Calculated properties

compound	space group	theory	B_0 [GPa]
NbPt2	I4/mmm, #139	PBEsol	263
Zn5Cd3S2Se4Te2	Cm	MACE-MPA-0 (machine-learned potential)	46
AgSb3Te4	I4/mmm, #139	MACE-MPA-0 (machine-learned potential)	42
Ni5As	C2/m	PET-OMat-S (machine-learned potential)	176
CaV2Ga4	I4/mmm	PET-OMAD-S (machine-learned potential)	105
Al4NP3	Cm, #8	PET-MAD-S 1.6 (machine-learned potential)	99
Mg4As3P5	P1	PBEsol	52
Pt4Pd4Zn	I4/mmm, #139	PET-OMat-S (machine-learned potential)	191